First-principles data

Crystal & Symmetry & Method & Result \\
\hline
Ir$_{2}$HfSi & Cmcm & DFT (r2SCAN) & quadrupole coupling size (Hf) 429 MHz; highest NQR line (Hf) 90.9 MHz; field gradient Vzz (Si) 0.83 ×10²¹ V/m² \\
MgAu$_{6}$Zn$_{8}$ & R-3 & DFT (r2SCAN) & quadrupole coupling size (Au) 135 MHz; highest NQR line (Au) 68.9 MHz \\
Mg$_{2}$Ir$_{2}$Zn & Immm & DFT (r2SCAN) & quadrupole coupling size (Ir) 563 MHz; highest NQR line (Ir) 299 MHz \\
Li$_{2}$ScTiS$_{4}$ & P2/m & DFT (r2SCAN) & quadrupole coupling size (Ti) 31.4 MHz; highest NQR line (Ti) 6.68 MHz \\
BaPdAuGa2 & P4/nmm & DFT (r2SCAN) & quadrupole coupling size (Au) 55.4 MHz; highest NQR line (Au) 27.7 MHz \\
ScAuAl$_{2}$ & Cmcm & DFT (r2SCAN) & quadrupole coupling size (Au) 180 MHz; highest NQR line (Au) 90.9 MHz \\
Pb$_{2}$CdOsO$_{6}$ & P2$_{1}$/c & DFT (r2SCAN) & quadrupole coupling size (Os) 71.5 MHz; highest NQR line (Os) 39.9 MHz \\
Cs$_{3}$CaHg$_{2}$Cl$_{9}$ & P-3m1 & r²SCAN+rVV10 & quadrupole coupling size (Hg) 0.696 MHz; highest NQR line (Hg) 0.348 MHz \\
La3Mg3PtAu2 & P-62m & DFT (r2SCAN) & quadrupole coupling size (Au) 379 MHz; highest NQR line (Au) 189 MHz \\
Ti$_{2}$IrCu & Cmcm & DFT (r2SCAN) & quadrupole coupling size (Ir) 94.7 MHz; highest NQR line (Ir) 47.5 MHz \\
ZnAu$_{2}$F$_{8}$ & C2/m & r²SCAN+rVV10 & quadrupole coupling size (Au) 411 MHz; highest NQR line (Au) 206 MHz \\
RuIrTe$_{4}$ & P2/m & DFT (r2SCAN) & quadrupole coupling size (Ir) 196 MHz; highest NQR line (Ir) 104 MHz \\
CsHgF$_{5}$ & Imma & DFT (r2SCAN) & quadrupole coupling size (Hg) 267 MHz; highest NQR line (Hg) 134 MHz \\
PdAu$_{2}$Zn$_{6}$ & C2/m & DFT (r2SCAN) & quadrupole coupling size (Au) 126 MHz; highest NQR line (Au) 64.0 MHz \\